Simulation summary

Within LDA, a Br-on-S substitution (Br(S)) (next to 2 Mo and 1 W) in NbW2MoS8 (Pmm2, no. 25) (1 in 32) is found to have a density of states within about 0.4 eV of the Fermi level of 0.202 states/eV per atom.